Computed values

La$_{2}$TiN$_{2}$TeS (I4mm) by HSE06 hybrid DFT → energy relative to the composition-weighted average of La$_{2}$TiN$_{2}$S$_{2}$ and La$_{2}$TiN$_{2}$Te$_{2}$ in their I4/mmm forms 7.205 meV atom⁻¹